DFT results

O_i near the a-HfO2/a-InGa3Zn2O8 interface (0.1 Å into the amorphous HfO2 from interface 2, bonded to 1 In + 2 O at charge +2, bonded to 2 Ga + 1 In + 1 Zn at charge -2) was studied in hybrid DFT (HSE06) (remark: one site in one model; the defect moves or rebonds away from this site; its depth differs with its charge; this method missed its lab check), where its transition level above valence band of amorphous InGa3Zn2O8 (+1/0) equals 1.10 eV, its transition level below conduction band of amorphous InGa3Zn2O8 (+1/0) equals 1.76 eV, its transition level above valence band of amorphous HfO2 (+1/0) equals 0.97 eV and its transition level below conduction band of amorphous HfO2 (+1/0) equals 4.59 eV.
substitutional Mg on an Al site near the amorphous Al2O3/amorphous InGa3Zn2O8 interface (0.0 Å into the amorphous InGa3Zn2O8 from interface 1, at a site bonded to 5 O) was studied in HISS (remark: one site in one model; a metastable level in HSE06; involves a charge at which the stack's own anions bond to each other; the same calculation in HSE06 missed its lab check), where its transition level above valence band of amorphous InGa3Zn2O8 (+1/0) equals 1.75 eV.